triclinic C13H16I2N4O (P-1) by r2SCAN+rVV10 → electron effective mass m* 5.50 m₀
monoclinic C20H8Br2O2 (P21/c) by r2SCAN+rVV10 → electron effective mass m* 3.30 m₀
rhombohedral NbSeBr (R3m) by r2SCAN meta-GGA → electron effective mass m* 4.60 m₀
rhombohedral MgHfO3 (R-3) by r2SCAN meta-GGA → electron effective mass m* 2.80 m₀
cubic CsK2Sb (Fm-3m) by r2SCAN+rVV10 → electron effective mass m* 0.31 m₀
orthorhombic SrCrU2N5 (Immm) by r2SCAN meta-GGA → electron effective mass m* 2.90 m₀
orthorhombic CH7NO (Pbca) by r2SCAN+rVV10 → electron effective mass m* 0.87 m₀
tetragonal K4IrO5 (I4) by r2SCAN meta-GGA → electron effective mass m* 1.90 m₀
tetragonal Ba2CdSi2O7 (P-421m) by r2SCAN meta-GGA → electron effective mass m* 0.49 m₀
Zn2InCr3S8 (R-3m) by r2SCAN meta-GGA → electron effective mass m* 0.93 m₀
tetragonal HfGeO4 (I41/amd) by r2SCAN meta-GGA → electron effective mass m* 0.49 m₀
triclinic RbMnTiS3 (P-1) by r2SCAN meta-GGA → electron effective mass m* 1.40 m₀
monoclinic Ge2TeS (P21/m) by r2SCAN meta-GGA → electron effective mass m* 0.34 m₀
Rb3Ag(SeO4)2 (P-3m1) by r2SCAN meta-GGA → electron effective mass m* 0.50 m₀
monoclinic RbAlThS4 (P21/m) by r2SCAN+rVV10 → electron effective mass m* 1.50 m₀
tetragonal Cu2WSe4 (P-42m) by r2SCAN+rVV10 → electron effective mass m* 0.94 m₀
orthorhombic Rb2B2P2S9 (Pmn21) by r2SCAN+rVV10 → electron effective mass m* 0.98 m₀
monoclinic Pa2OF8 (C2/m) by r2SCAN meta-GGA → electron effective mass m* 12.00 m₀
monoclinic Rb3TmY2Se6 (C2/m) by r2SCAN+rVV10 → electron effective mass m* 0.53 m₀
orthorhombic CdCoBr4 (C2221) by r2SCAN+U+rVV10 → electron effective mass m* 9.80 m₀
K2NiF4-type Ca2GeO4 (I4/mmm) by r2SCAN meta-GGA → electron effective mass m* 0.46 m₀
Cd2Ru2O7 (Fd-3m) by r2SCAN meta-GGA → electron effective mass m* 1.40 m₀
Ra4Te3Se (Cmmm) by r2SCAN+rVV10 → electron effective mass m* 0.41 m₀
rhombohedral K5AtCl4 (R-3m) by r2SCAN+rVV10 → electron effective mass m* 0.41 m₀